Simulation summary

Calculations on Al(CH$_2$CHCH$_2$)(N(CH$_3$)$_2$) surface species on Al/Ir-terminated IrAl(110) with rev-vdW-DF2 yield a closest Al(ads)–Ir(surf) contact of 2.47 Å, a shortest Al(adsorbate)–Al(surface) bond length of 2.71 Å, a closest C(ads)–Ir(surf) contact of 2.19 Å, a closest N(ads)–Al(surf) contact of 2.12 Å, a longest carbon-carbon bond length in the adsorbate of 1.52 Å and a d(Al–C) in the adsorbate of 2.07 Å.